Simulation summary

IrAl₆Ge₂ (P6̄2m) by r²SCAN → D(EF) with spin-orbit interaction 0.17 per eV per atom
IrZnIn₂ (P6₃/mmc) by r²SCAN → D(EF) with spin-orbit interaction 0.22 per eV per atom
Hf₆MoSb₂ (P6̄2m) by r²SCAN → D(EF) with spin-orbit interaction 0.57 per eV per atom
TiPtCuAl (F4̄3m) by r²SCAN → D(EF) with spin-orbit interaction 0.32 per eV per atom, cohesive energy with SOC 5.09 eV per atom
Sr₂PdPtIn₄ (Amm2) by r²SCAN → D(EF) with spin-orbit interaction 0.41 per eV per atom
Pt₄Si (P4/nmm) by r²SCAN → D(EF) with spin-orbit interaction 0.43 per eV per atom, cohesive energy with SOC 5.50 eV per atom
Ca₂LaPt (Pnma) by r²SCAN → D(EF) with spin-orbit interaction 0.95 per eV per atom, cohesive energy with SOC 3.90 eV per atom
CsAgPb₂F₈ (P2/m) by r²SCAN → D(EF) with spin-orbit interaction 0.16 per eV per atom
BaRh₂SnGe (I4mm) by r²SCAN → D(EF) with spin-orbit interaction 0.25 per eV per atom
Mg₂CoIr₅B₂ (P4/mbm) by r²SCAN → D(EF) with spin-orbit interaction 0.37 per eV per atom, cohesive energy with SOC 5.65 eV per atom
Ba₂AuZnGe₂ (P6̄m2) by r²SCAN → D(EF) with spin-orbit interaction 0.54 per eV per atom
NpFeCoP₂ (I4̄m2) by r²SCAN → D(EF) with spin-orbit interaction 0.36 per eV per atom
La₅PdAu₂ (Pbam) by r²SCAN → D(EF) with spin-orbit interaction 1.06 per eV per atom
MgZr₂Au₂ (P4/mbm) by r²SCAN → D(EF) with spin-orbit interaction 0.65 per eV per atom
Sr₂AgAu₆Al (C2/m) by r²SCAN → D(EF) with spin-orbit interaction 0.34 per eV per atom
BiNb₆S₈ (P3̄) by r²SCAN → D(EF) with spin-orbit interaction 0.20 per eV per atom
Ce₂UPu₃N₆ (C2/m) by r²SCAN → D(EF) with spin-orbit interaction 0.70 per eV per atom
TiPd₂Au (P4/mmm) by r²SCAN → D(EF) with spin-orbit interaction 0.53 per eV per atom
Sr₃Ir₂Ge₂ (Pbcm) by r²SCAN → D(EF) with spin-orbit interaction 0.40 per eV per atom
TaVWMo (F-43m) by r²SCAN → D(EF) with spin-orbit interaction 0.86 per eV per atom
SrPt₃Ge (P4/nmm) by r²SCAN → D(EF) with spin-orbit interaction 0.29 per eV per atom
W₂Ni₃Ir₄ (C2/m) by r²SCAN → D(EF) with spin-orbit interaction 0.91 per eV per atom, cohesive energy with SOC 6.25 eV per atom
SrMgRhSn₂ (P4/nmm) by r²SCAN → D(EF) with spin-orbit interaction 0.43 per eV per atom
Ca2PtZn2 (C2/c) by r²SCAN → D(EF) with spin-orbit interaction 0.42 per eV per atom, cohesive energy with SOC 3.04 eV per atom